With rev-vdW-DF2, we obtain for the band of the rock of CH3 bonded to N (mixed with the rock of CH3 bonded to C; the higher in wavenumber of 2 such; 3 modes per cell) at the reacting site after the step O-H* + Hf(NEtMe)4 → O-Hf(NEtMe)3* + HNEtMe on OH/H-terminated Si(100)-(2×1) (one of each per dimer, all OH on the same side of the dimer row) (A<sub>cell</sub> = 1.2 nm²) (remark: not checked against measurements; the product may have lower forms) an infrared intensity (per cell, field normal to the surface) of 19 km/mol.
Calculations on the band of the bend of OH bonded to Hf and Si (mixed with the torsion of OH bonded to Si; the lower in wavenumber of 2 such; one mode per cell) at the reacting site before the step O-H* + (O)2HfCl2* → (O)3HfCl* + HCl (earlier: HfCl4 binds at O-H and loses Cl as HCl, then the grafted group loses Cl as HCl to another O-H) on amorphous SiO<sub>2</sub> slab bearing 4.1 OH per square nanometer of surface (A<sub>cell</sub> = 1.5 nm²) with PBEsol (remark: not checked against measurements; one small patch, and a learned potential made the glass; less sure, as it couples to atoms that were held; rough, from few k-points) yield an infrared intensity (per cell, summed over both in-plane directions) of 26 km/mol.
With PBEsol, we obtain for the band of the twist of CH2 bonded to C and Si (mixed with the rock of CH3 bonded to C; the higher in wavenumber of 2 such; one mode per cell) at the reacting site after the step N-H* + Si(nPr)Cl3 → N-Si(nPr)Cl2* + HCl on β-Si<sub>3</sub>N<sub>4</sub>(0001) covered with NH<sub>2</sub> (6.0 nm⁻²) and NH (6.0 nm⁻²) (A<sub>cell</sub> = 1.5 nm²) (remark: not checked against measurements; the product may have lower forms; rough, from few k-points) an infrared intensity (per cell, summed over both in-plane directions) of 11 km/mol.